Within r2SCAN+rVV10, monoclinic CrNbSSe4 in No. 11 is found to have a net magnetic moment of 0.4 μB per atom.
orthorhombic GaLa2Sn in No. 38 was studied in DFT (r2SCAN), where its net magnetic moment equals 0.3 μB per atom.
tetragonal Cu2F8KRb in No. 82 was studied in DFT (r2SCAN), where its net magnetic moment equals 0.0 μB per atom.
rhombohedral Cu2O4Zn in No. 160 was studied in DFT (r2SCAN), where its net magnetic moment equals 0.0 μB per atom.
monoclinic FeGe2LaO7 in No. 14 was studied in r2SCAN+U, where its net magnetic moment equals 0.0 μB per atom.
PdAlCrO6 in P42nm was studied in DFT (r2SCAN), where its net magnetic moment equals 0.0 μB per atom.
Within DFT (r2SCAN), CrCo2GaC in P4/mmm is found to have a net magnetic moment of 0.7 μB per atom.
monoclinic Br6MnTlV in No. 5 was studied in r2SCAN+U+rVV10, where its net magnetic moment equals 0.8 μB per atom.
orthorhombic Al2V5W in No. 55 was studied in DFT (r2SCAN), where its net magnetic moment equals 0.1 μB per atom.
monoclinic AuF6Ni in No. 15 was studied in r2SCAN+U, where its net magnetic moment equals 0.1 μB per atom.
Within DFT (r2SCAN), tetragonal MgSc2Y3 in No. 123 is found to have a net magnetic moment of 0.0 μB per atom.
La6AlSb2 in P-62m was studied in r2SCAN+rVV10, where its net magnetic moment equals 0.7 μB per atom.
Mg2MnNpO8 in Cmmm was studied in DFT (r2SCAN), where its net magnetic moment equals 0.2 μB per atom.
monoclinic FeO4Ta in No. 12 was studied in r2SCAN+U, where its net magnetic moment equals 0.0 μB per atom.
tetragonal F8Fe2Hf in No. 121 was studied in r2SCAN+U, where its net magnetic moment equals 0.0 μB per atom.
tetragonal Cl3CuH4N in No. 115 was studied in DFT (r2SCAN), where its net magnetic moment equals 0.0 μB per atom.
FrCuPuTe3 in Cmcm was studied in r2SCAN+rVV10, where its net magnetic moment equals 0.0 μB per atom.
Within r2SCAN+U, orthorhombic Mn2O5Pb2 in No. 62 is found to have a net magnetic moment of 0.0 μB per atom.
Within DFT (r2SCAN), Ti5Nb2Rh in Fmm2 is found to have a net magnetic moment of 0.0 μB per atom.
Within DFT (r2SCAN), orthorhombic Fe4Sn6Sr in No. 42 is found to have a net magnetic moment of 0.9 μB per atom.
triclinic C6H14Cr3N2O10 in No. 2 was studied in r2SCAN+U+rVV10, where its net magnetic moment equals 0.0 μB per atom.
monoclinic Cl2F2FeK2 in No. 12 was studied in r2SCAN+U, where its net magnetic moment equals 0.6 μB per atom.
monoclinic CuO5RuSr in No. 15 was studied in r2SCAN+U, where its net magnetic moment equals 0.1 μB per atom.
tetragonal As2HfScTi2 in No. 107 was studied in DFT (r2SCAN), where its net magnetic moment equals 0.0 μB per atom.